Calculated properties

formula & symmetry & case & method & remark & result \\
\hline
reaction Ir(acac)3* → Ir(CH$_3$C(O)CC(CH$_3$)O)(acac)2* + H* on Ir(211) predosed with 5.5 CO per nm² & - & 1.82 nm² cell, acac: acetylacetonate & rev-vdW-DF2 & this method missed its lab check on clean surfaces' barriers & activation barrier from the adsorbed reactant 0.50 eV; energy of the transition state less that on the clean surface, both relative to the gas 1.01 eV \\
InP & F-43m & S on P's site at the P core of the 30° Shockley partial, Burgers vector 1/6⟨112⟩, line along ⟨110⟩, glide plane (111), core structure: glide set, with its core atoms paired along the line, one defect per 16.7 Å of line & HSE06 on r2SCAN geometries & not checked against measurements; includes the potential of a charged line, which depends on the cell & transition level above the bulk valence band (+1/-1, at the core) 0.72 eV \\
β-silicon nitride & - & Sc$_{Si}$ center, charge 0, spin 1/2, about Cs symmetry, nucleus: Si with 4 N at 1.71 to 1.74 Å, 1.74 Å from the atom with the most spin, the higher in isotropic coupling's size of 2 such & r2SCAN on HSE06 geometries & the isotropic part lacks core polarization & isotropic ²⁹Si hyperfine coupling a 23.9 MHz; axial ²⁹Si hyperfine coupling b (A∥ = a + 2b) -0.16 MHz \\
2H-aluminum nitride & - & (Zr$_{Al}$ + B$_{Al}$) complex, charge -1, spin 1, about Cs symmetry, nucleus: B with 3 N at 1.45 to 1.54 Å, part of the defect, 2.98 Å from the atom with the most spin & HSE & sensitive to the k-mesh; in a test radical the isotropic part was over 25% off the all-electron value & isotropic ¹¹B hyperfine coupling a 22.3 MHz; axial ¹¹B hyperfine coupling b (A∥ = a + 2b) 1.54 MHz \\
F on O's site in amorphous InGaZnO4 of low density (5.24 g/cm³) & - & at an O site originally bonded to Zn at 1.86 Å, Zn at 1.89 Å, In at 2.05 Å & HSE & a learned potential made the glass; not checked against measurements; one site in one model & Fermi level, counted upwards from the conduction band minimum, at which the ion takes two electrons and parts into a neutral O vacancy and a distant ion (charge +1) 0.28 eV \\
the reaction RhCl(CO)2* + B* → Rh(CO)2* + BCl* on Rh(211) precovered with 10.3 B per nm² & - & 1.07 nm² cell & harmonic transition-state theory on r2SCAN+rVV10//rev-vdW-DF2 & the same calculation in rev-vdW-DF2 missed its lab check on clean surfaces' barriers; it may split as it lands; the surface itself rearranges; the slab's lower magnetic state isn't used; may be too fast, as any rise to the separated fragments isn't counted & log10 of the forward rate constant in s⁻¹ (200 °C, per site at unit coverages) 1.7; log10 of the forward rate constant in s⁻¹ (300 °C, per site at unit coverages) 3.8; log10 of the forward rate constant in s⁻¹ (400 °C, per site at unit coverages) 5.2 \\
InN (P63mc) with O on 6.25% of the N sites (2.0×10²¹ cm⁻³) & - & periodic array of neutral dopants, at the undoped r2SCAN lattice, no spin-orbit coupling & TASK on r2SCAN geometries & not checked against measurements & Fermi level above the conduction band edge 2.041 eV \\
BaZrO$_3$ (perovskite, 8 f.u.) with Y-for-Zr substitution (×2) and O vacancy (×1) & - & stress-free Pmm2 phase, lowest-energy configuration sampled & r2SCAN+rVV10 & not checked against measurements & effective coordination number of Zr 6; largest displacement of Zr from its ideal site 0.04 Å; mean bond length of Y 2.163 Å; shortest bond of Y 2.060 Å; effective coordination number of Y 4.9; largest displacement of Y from its ideal site 0.08 Å \\
reaction Ru(Me-amd)2(CO)2* → Ru(CH3NC(CH3)NCH2)(Me-amd)(CO)2* + H* on Al-terminated RuAl(100) precovered with 13.6 H per nm² & - & 1.61 nm² cell, Me-amd: N,N'-dimethylacetamidinate & harmonic transition-state theory on RPBE//rev-vdW-DF2 & may be too fast, as any rise to the separated fragments isn't counted & log10 of the forward rate constant in s⁻¹ (200 °C) -2.1; log10 of the forward rate constant in s⁻¹ (300 °C) 0.2; log10 of the forward rate constant in s⁻¹ (400 °C) 1.9; log10 of the reaction probability per collision from the gas (300 °C, if the layer doesn't block it) -15.1 \\
gaseous MoH2F4 & - & name: tetrafluorodihydridomolybdenum & binary-encounter-Bethe (BEB) theory on G0W0 levels//ωB97X-D3(BJ) & not checked against measurements & total electron-impact ionization cross section at 200 eV 8.92 Å²; total electron-impact ionization cross section at 500 eV 5.83 Å²; total electron-impact ionization cross section at 1000 eV 3.70 Å² \\
α-gallium nitride & - & (V$_{Ga}$ + O$_{N}$) complex, total magnetic moment 1 μB for q = +1 and 2 μB for q = 0 & HSE & the spin is unsure; may be a broken-symmetry spin state; the carrier changes its orbital on the way; from an extrapolated curve; such barriers missed their lab check, and real ones can be far lower & classical capture barrier from the configuration-coordinate curves (hole capture at charge 0) 0.02 eV \\
the aqueous cleavage of the Si-C bond of Si(CH3)(OH)2-CH3 (a cluster model of a low-k organosilicate) by HF2⁻ & - & 3 further explicit waters, etchant at 1 mol/L, associative path & ωB97M-V/SMD//B3LYP-D4 & this method missed its lab check & Gibbs energy barrier at 25 °C (largest rise from the reactants or any minimum reached first) 151.8 kJ/mol; log10 of the Eyring rate per bond in s⁻¹ (25 °C, 1 mol/L of etchant) -13.8; log10 of the second-order Eyring rate constant per bond in L mol⁻¹ s⁻¹ (25 °C, dilute limit) -13.8 \\
the aqueous reaction SiF2(CH3)(OSiH3) + H2O → SiF2(OH)(CH3) + SiH3(OH) & - & undissociated molecules at 1 mol/L in pure water, no explicit solvent & r2SCAN-D4/SMD//B3LYP-D4 & checked against only a few measurements & Gibbs energy of reaction at 25 °C 3.5 kJ/mol \\
oxygen vacancy near the Al$_2$O$_3$/In$_{0.5}$Ga$_{0.5}$As(110) interface & - & 0.8 Å into the amorphous Al2O3 from interface 2, the lower (110) face of In0.5Ga0.5As against Al2O3, at a site bonded to 2 Al + 1 Ga & HISS & one site in one model; includes a wider rearrangement of the stack; not converged with the cell's size; the same calculation in HSE06 missed its lab check & effective correlation energy U (charge -1) 0.42 eV \\
O interstitial in amorphous Ga-Zn-O (Ga:Zn = 5:1) & - & site hosting a peroxide (O₂²⁻) unit at defect charge 0, one O lying 1.92 and 2.02 Å from two Ga atoms, the other 1.99 Å from Zn and 2.05 Å from Ga & r²SCAN & a learned potential made the glass; not checked against measurements, and a related check on crystals missed; the RPA puts such levels lower in energy; one site in one model & transition level below conduction band (0/-2) 1.64 eV \\
tetragonal tin monoxide & - & F$_{i}$ center & HSE & an unsure finite-size correction; a lower state may be missing; a charge may not be stable; this method missed its lab check & transition level below conduction band (+1/-1) 0.04 eV \\